Calculated properties

Calculations on the neutral point defect V_Pt (site 4 of 4) in TiPt9Cu2 in P4/mmm, no. 123 (48-atom cell, from the pure elements) with DFT-PBEsol yield a defect formation energy of 1.9 eV.

With DFT-HSE06, we obtain for a neutral O vacancy (site 9 of 12) in MoO3 in P1 (32-atom cell, Mo-rich) (remark: doubtful: it includes the strain energy of another functional's geometry) a defect formation energy of 1.2 eV.

Calculations on a neutral Ag-on-Sb antisite (site 1 of 2) in AgSbTe2 in P-3m1 (36-atom cell, from the pure elements) with TM (remark: doubtful: it includes the strain energy of another functional's geometry) yield a defect formation energy of -0.3 eV.

With DFT-r2SCAN, we obtain for the neutral point defect V_Al (site 5 of 6) in Ga2Al6N7P in P3m1, no. 156 (48-atom cell, from the pure elements) a defect formation energy of 1.5 eV.

Calculations on a neutral Al interstitial in Ga4AlAs3Sb2 in Cm (30-atom cell, from the pure elements) with r2SCAN+rVV10 (remark: doubtful: it includes the strain energy of another functional's geometry) yield a defect formation energy of 2.9 eV.

With rMS-RPBEl, we obtain for the neutral point defect H_i in PdPtSb2 in P-3m1, no. 164 (36-atom cell, from the pure elements) (remark: doubtful: it includes the strain energy of another functional's geometry) a defect formation energy of 1.2 eV.

Calculations on the neutral point defect Ar_i in MgZr3C2 in P6_3/mmc, no. 194 (36-atom cell, from the pure elements) with DFT-HSE06 (remark: doubtful: it includes the strain energy of another functional's geometry) yield a defect formation energy of 3.5 eV.

Calculations on the neutral point defect Nb_Rh in Nb3Rh in P4/mmm, no. 123 (32-atom cell, Nb-rich) with DFT-HSE06 (remark: doubtful: it includes the strain energy of another functional's geometry) yield a defect formation energy of -0.6 eV.

With MACE-MPA-0 (machine-learned potential), we obtain for the neutral point defect V_Mn in MnCr2Se4 in P-1, no. 2 (28-atom cell, from the pure elements) (remark: doubtful) a defect formation energy of 0.4 eV.

With DFT-PBEsol, we obtain for a neutral Cu vacancy (site 1 of 2) in Y5ScCu4 in P4/mmm (40-atom cell, from the pure elements) a defect formation energy of 1.1 eV.

With BEEF-vdW, we obtain for the neutral point defect V_Zn (site 2 of 3) in ZrPt6Zn5 in C2/m, no. 12 (36-atom cell, from the pure elements) (remark: doubtful: it includes the strain energy of another functional's geometry) a defect formation energy of 0.9 eV.

Calculations on the neutral point defect Li_i in Sn4GeTe5 in C2/m, no. 12 (30-atom cell, from the pure elements) with rev-vdW-DF2 (remark: doubtful: it includes the strain energy of another functional's geometry) yield a defect formation energy of -0.1 eV.